Computed values

According to r2SCAN+rVV10, near-interface trivalent silicon (two Si back bonds, one O back bond), HfSiO4 on Si(001) (0.7 Å into the Si from interface 1, the upper (001) face of Si against HfSiO4, total charge 0, reaction: Si• + H2O → Si-OH + H) (remark: one path at one site in one model; the start was held apart, and is no minimum; the released atom ends up bonded, not free; the path dips below its start; not checked against measurements) has a reaction energy (final less initial state) of -0.79 eV.